Calculated properties

AlCuLi2 (F-43m)
functional: r2SCAN
shear modulus of elasticity: 37 GPa
Young's modulus E: 91 GPa

Rb2Ge2Se5 (C2/c)
functional: r2SCAN+rVV10
density: 4.09 g/cm^3
energy relative to the most stable decomposition products: -24 meV atom⁻¹
cohesive energy (E_coh): 3.40 eV/atom
experimental value: Rb2Ge2Se5 (phase not stated): density 4.04 g/cm³ (calculated from X-ray cell)

WDyB4 (Pbam)
functional: r2SCAN
shear modulus of elasticity: 208 GPa
Young's modulus E: 481 GPa

Sr2Bi2Te5 (P-3m1)
functional: G0W0 from HSE06 with spin-orbit coupling
signed inversion gap at the G0W0 level (negative when bands are inverted): 0.30 eV
G₀W₀ margin of the topological class: 0.30 eV

Zn2Pd5Mn (I4/mmm)
functional: r2SCAN
shear modulus of elasticity: 57 GPa
Young's modulus E: 153 GPa

SrSiO3 (Pm-3m)
functional: diffusion Monte Carlo on cohesion (with LDA's fixed nodes, against r2SCAN)
DMC correction to the cohesive energy: -0.01 eV/atom

BiGa2Sb (I-42d)
functional: rev-vdW-DF2
density: 6.27 g/cm^3
electronic density of states at the Fermi level N(EF): 0.05 per eV per atom

CdCu2SiSe4 (Pmn21)
functional: HSE06
mean atomic volume: 22.8 Å³ per atom

V2HfO6 (C2/m)
functional: spin-polarised G0W0 from HSE06 (with PBEsol+U's spin-orbit coupling added)
exchange splitting of the conduction band minimum from G0W0 on top of HSE06 including spin-orbit coupling: 0.00 eV
G0W0(HSE06) quasiparticle gap including SOC: 3.40 eV
energy of the lowest unoccupied d state above the CBM (G0W0 on HSE06, with SOC): 0.00 eV

cementite-type Co3C
functional: r2SCAN
maximum atomic magnetic moment μ_max: 1.38 Bohr magnetons
Js: 1.27 T
absolute value of the spin polarization at EF: 60 %
energy gain of the FM state over the most stable alternative spin configuration: 43 meV per magnetic atom

CuK2As(1 0 0) slab (Cmcm)
functional: r2SCAN+rVV10
surface energy per unit area: 0.36 J m⁻²

GaOF (Pnma)
functional: r2SCAN
theoretical bandgap: 3.79 eV

Cr3CAs (Cmcm)
functional: r2SCAN
formation energy per atom: -0.11 eV/atom

Zn5Te4Se (P3m1)
functional: r2SCAN+rVV10
B0: 54 GPa

CuAu-I ordered InGaAs2 (P-4m2), (100) surface
functional: r2SCAN+rVV10
surface energy per unit area: 0.75 J m⁻²

MnFe3Al (P21/c)
functional: r2SCAN
mean atomic volume: 12.6 Å³ per atom

TiScNaO4 (Pmc21)
functional: r2SCAN
mean atomic volume: 11.0 Å³ per atom

antifluorite Li2Te
functional: r2SCAN
density: 3.40 g/cm^3
energy relative to the most stable decomposition products: -254 meV atom⁻¹
cohesive energy (E_coh): 3.00 eV/atom
experimental value: density 3.39 g/cm³ (fluorite, X-ray), cohesive energy 2.97 eV per atom (heats of formation)

ilmenite-type MgGeO3 (R-3)
functional: r2SCAN
net spin moment: 0.00 μ_B/atom

SnTi2O6 (P21/c)
functional: HSE06
theoretical bandgap: 3.34 eV

GaCo5Mn6 (Pmmm)
functional: r2SCAN
net spin moment: 1.52 μ_B/atom

Co3YGeB (P6/mmm)
functional: r2SCAN
B0: 181 GPa

CdLi4O3 (Imm2)
functional: HSE06
theoretical bandgap: 3.36 eV

TiSc3O6 (R-3)
functional: r2SCAN
density: 3.97 g/cm^3
energy relative to the most stable decomposition products: 24 meV atom⁻¹
cohesive energy (E_coh): 7.04 eV/atom

Au3RhZr2 (P4mm)
functional: r2SCAN
net spin moment: 0.00 μ_B/atom

GaTcSc (Imma)
functional: r2SCAN
net spin moment: 0.00 μ_B/atom

ThCr2Si2-type Co2ScSi2
functional: the RPA on formation and cohesion (on r2SCAN's orbitals)
remark: from ferromagnetic hcp Co
formation energy E_f at the RPA level: -0.69 eV/atom

SnV3O8 (P1)
functional: DFT (HSE06)
HSE06 band gap before the G0W0 quasiparticle correction: 2.47 eV

AlCoFe4(02-21) slab (P3m1)
functional: r2SCAN
surface energy per unit area: 2.63 J m⁻²

ilmenite-type SnMgO3 (R-3)
functional: HSE06
formation energy per atom: -2.13 eV/atom

AlCo5Sc2B2 (P4/mbm)
functional: r2SCAN
maximum atomic magnetic moment μ_max: 0.49 Bohr magnetons
Js: 0.03 T
absolute value of the spin polarization at EF: 3 %

CuZr2S4 (Fd-3m)
functional: r2SCAN+rVV10
shear modulus of elasticity: 33 GPa
Young's modulus E: 90 GPa